DFT results

[r²SCAN] PrOs2B2 (Fddd): 1D u_rms(Pr) at 298 K = 0.080 Å, 1D u_rms(Os) at 298 K = 0.064 Å, 1D u_rms(B) at 298 K = 0.081 Å